Computed values

According to r²SCAN+rVV10, the reaction O-[C5H10F3Si]* + MoO2Cl2 → O-MoOCl2(O[C5H10F3Si])* at a full inhibitor layer of (dimethylamino)dimethyl(3,3,3-trifluoropropyl)silane (bound by SiMe2(C2H4CF3)(NMe2) + H* → SiC5H10F3* + C2H7N; 2.1 per nm²) on amorphous SiO2 surface with an OH density of 4.1 nm⁻² (slab cell with a surface area of 1.45 nm²) (remark: an unconfirmed saddle; one patch of a glass that a learned potential made; the slab has a lower form) has a QTAIM charge of the reacting Si atom at the transition state of 3.00 e and a QTAIM charge of the reacting Mo atom at the transition state of 2.51 e.